Ni2InSb (space group Pmn2_1) was studied in SevenNet-0 (machine-learned potential), where its frequency of the lowest Γ-point optical mode (negative values denote imaginary frequencies) equals 49.90 1/cm. ordered Hg0.5Zn0.5Se0.5Te0.5 (space group P3m1) was studied in PET-OMAD-S (machine-learned potential), where its frequency of the lowest Γ-point optical mode (negative values denote imaginary frequencies) equals 23.78 1/cm. Within PET-OMat-S (machine-learned potential), InGaNAs (space group P3m1) is found to have a frequency of the lowest Γ-point optical mode (negative values denote imaginary frequencies) of 63.81 1/cm. WMoTe4 (space group Cm) was studied in PBE+D3(BJ), where its frequency of the lowest Γ-point optical mode (negative values denote imaginary frequencies) equals 72.78 1/cm. Within MACE-MPA-0 (machine-learned potential), PdNi4 (space group R-3m) is found to have a frequency of the lowest Γ-point optical mode (negative values denote imaginary frequencies) of 76.36 1/cm. VCoSi (space group F-43m) was studied in MACE-MPA-0 (machine-learned potential), where its frequency of the lowest Γ-point optical mode (negative values denote imaginary frequencies) equals 237.7 1/cm. Si5CGe4 (space group Imm2) was studied in MACE-MPA-0 (machine-learned potential), where its frequency of the lowest Γ-point optical mode (negative values denote imaginary frequencies) equals 73.38 1/cm. Within SevenNet-0 (machine-learned potential), Fe3Ni2 (space group C2/m) is found to have a frequency of the lowest Γ-point optical mode (negative values denote imaginary frequencies) of 83.20 1/cm. Al2PAs (space group R3m) was studied in GGA-PBEsol, where its frequency of the lowest Γ-point optical mode (negative values denote imaginary frequencies) equals 85.15 1/cm, its average high-frequency dielectric constant equals 8.897, its mean long-wavelength refractive index equals 2.983 and its optical anisotropy Δn (n_e − n_o) equals 0.000. Within PBE+D3(BJ), TaWS4 (space group Cm) is found to have a frequency of the lowest Γ-point optical mode (negative values denote imaginary frequencies) of 116.3 1/cm. InGaNSb (space group P3m1) was studied in MACE-MPA-0 (machine-learned potential), where its frequency of the lowest Γ-point optical mode (negative values denote imaginary frequencies) equals 60.26 1/cm. Within PET-OMat-S (machine-learned potential), ordered W0.5Mo0.5N (space group P3m1) is found to have a frequency of the lowest Γ-point optical mode (negative values denote imaginary frequencies) of 83.35 1/cm.